Computed values

PBEsol run on WIr5 [Cmmm] finished: formation energy from the elements = -0.2 eV/atom
TPSS run on rhombohedral Li2Lu2Pd2SiGe [#160], (2,2) superlattice finished: hole conductivity effective mass (directional harmonic mean) = 0.224 m_0
PBEsol run on Co4Ag2AlSn [P4/mmm], 2 + 2 superlattice (remark: doubtful) finished: c = 12.73 Å
HSE06 run on hexagonal AlB2 [#191] finished: V/N = 8 Å³ per atom